Simulation summary

PBEsol run on hexagonal CoCu in P-6m2, uniaxial [11-20] strain of +1.6% (remark: doubtful) finished: uniaxial tensile stress (negative in compression) = 3.345 GPa
LDA run on rhombohedral Au4InBi in R3, uniaxial [0001] strain of -3% finished: uniaxial tensile stress (negative in compression) = -2.869 GPa